Calculated properties

Task: estimate the r2SCAN result for BaLa2MgS5 (I4/mcm).
Answer: mean atomic volume 25.0 Å³ per atom

Task: estimate the PET-OMat-S (machine-learned potential) result for TiSb (P213).
Answer: G_VRH 53.75 GPa, isotropic Young's modulus in the Voigt–Reuss–Hill (VRH) scheme 138.2 GPa, second-order elastic constant C11 197.3 GPa, second-order elastic constant C12 62.36 GPa, second-order elastic constant C44 46.15 GPa and Poisson's ratio (Voigt–Reuss–Hill average) 0.285

Task: estimate the SevenNet-0 (machine-learned potential) result for Cs2Zn2BiP (P-6m2) (remark: without LO-TO splitting).
Answer: highest optical phonon frequency at Γ 203 cm⁻¹

Q: What does HSE06 give for Ga3NP2 (P3m1)?
A: The computed E_gap is 0.00 eV.

Q: What does r2SCAN+SOC give for LaMnIn5 (P4/mmm) (+1% biaxial strain in the (100) plane)?
A: The N(E) within ~0.2 eV of EF is 0.496 states/eV per atom, the largest local magnetic moment (spin contribution) is 3.591 μB and the largest orbital moment magnitude on any atom is 0.007 μB.

Q: What does HISS give for Ca2MgPt4Ge3 (P-4m2) (-1% biaxial strain in the (110) plane)?
A: The computed E_gap is 0.00 eV.

Q: What does MACE-MPA-0 (machine-learned potential) give for GaAl4Sb5 (I-4m2)?
A: The heat of formation is -0.17 eV/atom.

Q: What does HSE06 give for monoclinic Ag2CO3?
A: The computed minimum direct band gap is 2.713 eV.

Task: estimate the r2SCAN result for Fe2CoB2 (Immm) (at a pressure of 10 GPa).
Answer: magnetic moment 1.01 μB per atom

Q: What does CHGNet 0.3.0+D3(BJ) (machine-learned potential) give for In3AlP3As (Cm) (+1.2% biaxial strain in the (010) plane)?
A: The E_strain is 0.800 meV atom⁻¹ and the mean biaxial stress (tension positive) is 0.436 GPa.

Q: What does HSE06 give for Pb2Sn2HgTe5 (P1)?
A: The computed E_gap is 0.00 eV.

Q: What does PET-MAD-S 1.6 (machine-learned potential) give for In3AuAl2Sb6 (Pmm2)?
A: The mean atomic volume is 32.0 Å³ per atom.

Q: What does rVV10 give for CdZnO2 (Pmmm) (at 8 GPa)?
A: The mean atomic volume is 11.4 Å³ per atom.

Q: What does r2SCAN give for Ti3VO8 (Immm)?
A: The theoretical density is 4.356 g/cm3, the average nearest-neighbor distance is 1.932 Å, the a is 5.908 Å, the b-axis lattice constant is 6.436 Å, the c is 6.468 Å and the average V-site bond length (6 nearest neighbors) is 1.938 Å.

Q: What does HSE06 give for CrMg3 (I4/mmm)?
A: The computed E_gap is 0.00 eV.

Task: estimate the HSE06 result for ZnMn2TiO6 (R3) (-0.75% biaxial strain in the (0001) plane) (remark: doubtful).
Answer: effective mass of electrons 2.41 m0

Q: What does LDA give for C7H6N2 (P21)?
A: The effective mass of electrons is 3.14 m0.

Task: estimate the HSE06 result for W2CrSe4Te2 (P3m1) (-0.75% isotropic strain within the (0001) plane).
Answer: computed minimum direct band gap 1.256 eV

Task: estimate the r2SCAN+D3(BJ) result for C10H8Br2Fe (P21) (at a pressure of 1 GPa).
Answer: lowest zone-center optical phonon frequency (negative if imaginary) 35.93 cm⁻¹

Task: estimate the MS2 result for SrGeBr6 (Fm-3m) (remark: doubtful: it includes the strain energy of another functional's geometry).
Answer: heat of formation -1.03 eV/atom

Q: What does PBEsol+SOC give for Ir3NiCu2 (P4mm)?
A: The N(E) within ~0.2 eV of EF is 0.935 states/eV per atom.

Task: estimate the PBEsol result for Ru2CuNiAl4 (P4mm).
Answer: second-order elastic constant C33 205.7 GPa, second-order elastic constant C44 109.9 GPa, Poisson's ratio (Voigt–Reuss–Hill average) 0.325, aggregate compressional wave velocity VP 6.241 km s⁻¹, transverse elastic wave velocity in the polycrystal 3.181 km s⁻¹ and ΘD (elastic) 453.7 K

Task: estimate the r2SCAN+D3(BJ) result for TaRe3S5Te3 (P3m1).
Answer: heat of formation -0.39 eV/atom

Task: estimate the rVV10 result for NpPt2Ge2 (I4/mmm) (remark: not the ground state; doubtful: it relaxed to a cell whose proportions differ from the given one's by over 8%).
Answer: mean atomic volume 19.6 Å³ per atom

Task: estimate the PBEsol+DMFT result for Ni2Se (Cmcm) ([001] axis strained uniaxially by +2%).
Answer: highest long-lived on-site d-electron moment in the paramagnetic (PM) phase 0.169 μB, largest unscreened (instantaneous) d-shell local moment 1.039 μB and quasiparticle mass enhancement 1.587

Task: estimate the SevenNet-0 (machine-learned potential) result for Ge2Si (P63/mmc).
Answer: heat of formation 0.38 eV/atom

Task: estimate the PBEsol result for BaMnSb2O8 (C2/m).
Answer: mean atomic volume 14.9 Å³ per atom

Q: What does r2SCAN+D3(BJ) give for C12H24N2S2 (P-1)?
A: The a is 4.576 Å, the b-axis lattice constant is 6.039 Å, the c is 13.91 Å, the theoretical density is 1.236 g/cm3, the average nearest-neighbor distance is 1.126 Å and the shortest S–neighbor distance in the first coordination shell is 1.671 Å.

Task: estimate the LDA result for Zn3Pb5Se4Te4 (Cm) (remark: doubtful: it includes the strain energy of another functional's geometry).
Answer: heat of formation -0.25 eV/atom

Q: What does PET-OMat-S (machine-learned potential) give for RbTaCl6 (C2/m)?
A: The heat of formation is -1.77 eV/atom.
When RbTaCl6 (phase not stated) is measured, the formation enthalpy is -1363.9 kJ/mol (single crystal, 298 K).

Task: estimate the r2SCAN0 result for tetragonal Bi4Ti3O12.
Answer: photon energy at which the absorption coefficient reaches 10 μm⁻¹ 5.429 eV, reflectivity at 589 nm 17.01 %, real part of the complex refractive index at 589 nm 2.404, extinction coefficient at 589 nm 0.000, real part of the complex refractive index at 193 nm 3.536 and extinction coefficient at 193 nm 1.268
As measured, Bi4Ti3O12 (phase not stated) has a refractive index of 2.59 (single crystal).

Q: What does AM05 give for LiCu2TaSeS3 (Ima2) (remark: doubtful: it includes the strain energy of another functional's geometry)?
A: The total-energy difference E − E(ordered Cm) is 1.665 meV atom⁻¹.